DFT results

V6RhPd intermetallic (Pm-3), neutral rhodium-site vacancy, cell size N_atoms = 32; r2SCAN+SOC; density of states within about 0.4 eV of the Fermi level: 1.130 states/eV per atom
TaAu5 intermetallic (C2/m), (110) face, slab thickness = 11.1 Å; HSE06; computed band gap: 0.0 eV
In6P5As (C2), (100) surface, 18.8 Å film; HSE06; mean distance to the nearest neighbour: 2.547 Å; distance between the film's outermost nuclei: 17.23 Å; shortest distance between two atoms: 2.515 Å
Co3Pt2Al intermetallic (P4/mmm); MACE-MPA-0 (machine-learned potential); formation energy: -0.2 eV/atom
palladium gold bismuth antimonide Pd3AuBi2Sb6 (R-3), (0001) face, slab thickness = 3.7 Å; r2SCAN+SOC; density of states within about 0.2 eV of the Fermi level: 0.398 states/eV per atom
niobium gallium nitride Nb2GaN (P63/mmc); vdW-DF3-opt1; density of states within about 0.4 eV of the Fermi level: 0.495 states/eV per atom
lanthanum platinum hafnium germanide La2Pt3HfGe4 (C222), substitutional silicon impurity at the germanium site (site 1 of 3), site fraction 1/12; r2SCAN; substitution energy: -0.4 eV
indium aluminum antimonide InAl4Sb5 (I-4); PBEsol (remark: without LO-TO splitting); highest zone-center phonon frequency: 308 cm-1
tantalum niobium vanadium carbide TaNb2VC2 (P3m1); rev-vdW-DF2 (remark: doubtful: it includes the strain energy of another functional's geometry); formation energy: -0.5 eV/atom
nickel platinum sulfide NiPt3S4 (Fmmm); PET-OMat-S (machine-learned potential); volume: 18 Å³/atom
InGaSe3 (Cmc21), sheet, 1 layer; LDA; mean electron effective mass: 0.21 m_e
LiBeSb (Cmc21), Cd substituting for Li, 1 in 8; optB86b-vdW; computed gap between filled and empty levels: 0.000 eV
zinc-blende GaN (F-43m), Cr substituting for Ga, 3.7% Cr; r2SCAN; lattice constant a: 4.501 Å; mean distance from the doped site to its 4 nearest neighbours: 1.954 Å; change in volume per atom: 0.199 %
Ag4SiO4 (silver orthosilicate) (P42/n), (001) face, slab thickness = 4.6 Å; r2SCAN; computed band gap: 0.9 eV
Ba2Zn4Ga3Si (P-4m2), neutral Zn vacancy (site 3 of 3), 30-atom cell; r2SCAN+SOC; density of states within about 0.4 eV of the Fermi level: 0.441 states/eV per atom
Rh3Pb intermetallic (Fmmm); HSE06; volume: 16 Å³/atom